Computed values

We ran ωB97M-V//ωB97X-D3(BJ) on the gas-phase dissociative ionization e⁻ + Htriaz → (CH3)2CHNN + NHiPr⁺ (rearranged) + 2 e⁻ (parent molecule: 1,3-diisopropyltriazene) and found that its minimum energy thermochemically required for the reaction at 0 K is 6.74 eV.

We ran B2GP-PLYP-D3(BJ)//ωB97X-D3(BJ) on the gas-phase dissociative ionization e⁻ + SiO(OH)2 → Si(OH)2⁺ + O + 2 e⁻ (remark: not checked against measurements) and found that its minimum energy thermochemically required for the reaction at 0 K is 14.71 eV.

We ran B2GP-PLYP-D3(BJ)//ωB97X-D3(BJ) on dissociative ionization of gaseous CuCl(C2H4) into Cu(C2H4) + Cl⁺ + 2 e⁻ by electron impact (remark: not checked against measurements) and found that its minimum energy thermochemically required for the reaction at 0 K is 18.07 eV.

When the gas-phase dissociative electron attachment e⁻ + SnMe(SiH3) → Sn(SiH3)⁻ + CH3 is calculated with CCSD(T)//ωB97X-D3(BJ) (remark: not checked against measurements), the minimum energy thermochemically required for the reaction at 0 K is 0.70 eV.

When the gas-phase ion-pair formation e⁻ + TaCl4(OPh) → TaCl3(OPh)⁺ + Cl⁻ + e⁻ is calculated with r²SCAN-D4//ωB97X-D3(BJ) (remark: not checked against measurements), the minimum energy thermochemically required for the reaction at 0 K is 6.74 eV.

When the gas-phase dissociative electron attachment e⁻ + Ge(O)Me → GeO⁻ + CH3 is calculated with PBE0-D3(BJ)//ωB97X-D3(BJ) (remark: not checked against measurements), the minimum energy thermochemically required for the reaction at 0 K is 0.35 eV.

When the gas-phase dissociative electron attachment e⁻ + GeCl4(py) → GeCl3(py)⁻ (as loosely held pieces) + Cl (py: pyridine) is calculated with r²SCAN-D4//ωB97X-D3(BJ) (remark: not checked against measurements), the minimum energy thermochemically required for the reaction at 0 K is -0.21 eV.

We ran ωB97M-V//ωB97X-D3(BJ) on the gas-phase dissociative ionization e⁻ + SiCpF → SiF + Cp⁺ + 2 e⁻ (remark: not checked against measurements) and found that its minimum energy thermochemically required for the reaction at 0 K is 11.67 eV.

When the gas-phase electron-impact dissociative ionization e + ZrCl2I → ZrCl2⁺ + I + 2e is calculated with CCSD(T)//ωB97X-D3(BJ) (remark: not checked against measurements), the minimum energy thermochemically required for the reaction at 0 K is 11.03 eV.

We ran CCSD(T)//ωB97X-D3(BJ) on the gas-phase dissociative ionization e⁻ + PtBr(CO)2 → PtBr(CO)⁺ + CO + 2 e⁻ (remark: not checked against measurements) and found that its minimum energy thermochemically required for the reaction at 0 K is 10.51 eV.

We ran PBE0-D3(BJ)//ωB97X-D3(BJ) on the gas-phase dissociative electron attachment e⁻ + ZnMe(GeH3) → ZnMe⁻ + GeH3 (remark: not checked against measurements) and found that its minimum energy thermochemically required for the reaction at 0 K is 2.10 eV.

When the formation of the GaI⁺/Br⁻ ion pair in electron collisions with free GaBrI molecules is calculated with ωB97M-V//ωB97X-D3(BJ) (remark: not checked against measurements), the minimum energy thermochemically required for the reaction at 0 K is 7.40 eV.

When the gas-phase ion-pair formation e⁻ + Hdmae → NMe2⁻ + CH2CH2OH⁺ (rearranged) + e⁻ (parent molecule: 2-dimethylaminoethanol) is calculated with CCSD(T)//ωB97X-D3(BJ) (remark: not checked against measurements), the minimum energy thermochemically required for the reaction at 0 K is 9.35 eV.

We ran PBE0-D3(BJ)//ωB97X-D3(BJ) on the gas-phase dissociative ionization e⁻ + TaH2F2 → TaH2F⁺ + F + 2 e⁻ (remark: not checked against measurements) and found that its minimum energy thermochemically required for the reaction at 0 K is 14.45 eV.

We ran PBE0-D3(BJ)//ωB97X-D3(BJ) on the gas-phase dissociative electron attachment e⁻ + SnClBr → SnCl + Br⁻ (remark: not checked against measurements) and found that its minimum energy thermochemically required for the reaction at 0 K is 0.13 eV.

When the gas-phase dissociative ionization e⁻ + IrH(CO)4 → Ir(CO)4⁺ + H + 2 e⁻ is calculated with B2GP-PLYP-D3(BJ)//ωB97X-D3(BJ) (remark: not checked against measurements), the minimum energy thermochemically required for the reaction at 0 K is 9.95 eV.

When the gas-phase dissociative ionization e⁻ + AlH(nPr) → Al(nPr)⁺ + H + 2 e⁻ is calculated with PBE0-D3(BJ)//ωB97X-D3(BJ) (remark: not checked against measurements), the minimum energy thermochemically required for the reaction at 0 K is 9.23 eV.

We ran B2GP-PLYP-D3(BJ)//ωB97X-D3(BJ) on the gas-phase dissociative ionization e⁻ + IrCp(CO)(NH3) → IrCp(NH3)⁺ + CO + 2 e⁻ (remark: not checked against measurements) and found that its minimum energy thermochemically required for the reaction at 0 K is 8.77 eV.

When the gas-phase dissociative electron attachment e⁻ + Zn(CH2Ph)Cl → ZnCl⁻ + CH2Ph is calculated with PBE0-D3(BJ)//ωB97X-D3(BJ) (remark: not checked against measurements), the minimum energy thermochemically required for the reaction at 0 K is 0.45 eV.

We ran B2GP-PLYP-D3(BJ)//ωB97X-D3(BJ) on the formation of the RuOF⁺/F⁻ ion pair in electron collisions with free RuOF2 molecules (remark: not checked against measurements) and found that its minimum energy thermochemically required for the reaction at 0 K is 9.86 eV.

We ran B2GP-PLYP-D3(BJ)//ωB97X-D3(BJ) on the gas-phase dissociative ionization e⁻ + Sc(OMe)2 → Sc(OMe) + OCH3⁺ (rearranged) + 2 e⁻ (remark: not checked against measurements; spin-contaminated) and found that its minimum energy thermochemically required for the reaction at 0 K is 11.88 eV.

We ran r²SCAN-D4//ωB97X-D3(BJ) on the F-loss channel forming W(NH2)⁻ in DEA to gaseous WF(NH2) (remark: not checked against measurements; a ground state's spin is unsure) and found that its minimum energy thermochemically required for the reaction at 0 K is 5.43 eV.

When the gas-phase dissociative ionization e⁻ + MoCl2I → MoClI⁺ + Cl + 2 e⁻ is calculated with ωB97M-V//ωB97X-D3(BJ) (remark: not checked against measurements), the minimum energy thermochemically required for the reaction at 0 K is 12.37 eV.

We ran CCSD(T)//ωB97X-D3(BJ) on the process e⁻ + C2H3Cl → CHClCH⁻ + H (DEA, gas phase, product anion as loosely associated fragments) (parent molecule: chloroethylene) (remark: not checked against measurements) and found that its minimum energy thermochemically required for the reaction at 0 K is 1.51 eV.

We ran B2GP-PLYP-D3(BJ)//ωB97X-D3(BJ) on the gas-phase DI process e⁻ + RuF3(OH) → 2e⁻ + RuF3⁺ + OH (remark: not checked against measurements; a ground state's spin is unsure) and found that its minimum energy thermochemically required for the reaction at 0 K is 13.34 eV.

When the gas-phase dissociative electron attachment e⁻ + Ir(allyl)(CO)3 → Ir(allyl)(CO)2⁻ + CO is calculated with B2GP-PLYP-D3(BJ)//ωB97X-D3(BJ) (remark: not checked against measurements), the minimum energy thermochemically required for the reaction at 0 K is 0.31 eV.

We ran ωB97M-V//ωB97X-D3(BJ) on the gas-phase dissociative ionization e⁻ + WCl3(NH2) → WCl2(NH2)⁺ + Cl + 2 e⁻ (remark: not checked against measurements; a ground state's spin is unsure) and found that its minimum energy thermochemically required for the reaction at 0 K is 11.47 eV.

When the gas-phase dissociative ionization e⁻ + SnMe3(OSiMe3) → SnMe3⁺ + OSiMe3 + 2 e⁻ is calculated with ωB97M-V//ωB97X-D3(BJ) (remark: not checked against measurements), the minimum energy thermochemically required for the reaction at 0 K is 10.64 eV.

When the gas-phase dissociative ionization e⁻ + RhCp(CO)(OH2) → RhCp(CO) + H2O⁺ + 2 e⁻ is calculated with r²SCAN-D4//ωB97X-D3(BJ) (remark: not checked against measurements; a ground state's spin is unsure), the minimum energy thermochemically required for the reaction at 0 K is 13.19 eV.

We ran B2GP-PLYP-D3(BJ)//ωB97X-D3(BJ) on the gas-phase dissociative ionization e⁻ + Mo(MeCp)(CO)(NO) → Mo(CO)(NO) + MeCp⁺ + 2 e⁻ (remark: not checked against measurements; the double hybrid and the other functionals disagree; a ground state's spin is unsure; spin-contaminated) and found that its minimum energy thermochemically required for the reaction at 0 K is 13.53 eV.

We ran CCSD(T)//ωB97X-D3(BJ) on the formation of the OH⁺/Cl⁻ ion pair in electron collisions with free HOCl molecules (remark: not checked against measurements) and found that its minimum energy thermochemically required for the reaction at 0 K is 11.70 eV.

We ran B2GP-PLYP-D3(BJ)//ωB97X-D3(BJ) on the gas-phase dissociative electron attachment e⁻ + BMe2(OCH2CF3) → BMe(OCH2CF3) + CH3⁻ (remark: not checked against measurements) and found that its minimum energy thermochemically required for the reaction at 0 K is 4.38 eV.